Computed values

- K₃Au₃Bi₂ (#166): r2SCAN+rVV10 mean Bader charge (K) 0.77 e, mean Bader charge (Au) -0.49 e, mean Bader charge (Bi) -0.41 e
- cubic Laves phase CaPd₂: r²SCAN mean Bader charge (Ca) 1.38 e, mean Bader charge (Pd) -0.69 e